Calculated properties

Sr3HfFeRuO9 [P3m1]; mBEEF (remark: doubtful: it includes the strain energy of another functional's geometry); formation enthalpy: -2.63 eV atom⁻¹